Simulation summary

Q: What does DFT (PBEsol) give for BaCaTi2O6 in Imm2 (+1% biaxial strain in the (001) plane)?
A: The longest distance from O to its first shell of neighbours is 1.991 Å and the strain normal to the (001) plane is -0.680 %.

Q: What does DFT (PBEsol) give for VMnP in P4/nmm, tetragonal?
A: The density of states within about 0.2 eV of the Fermi level is 0.795 states/eV per atom, the spin polarisation near the Fermi level is -28.12 % and the largest spin moment on one atom is 1.459 μB.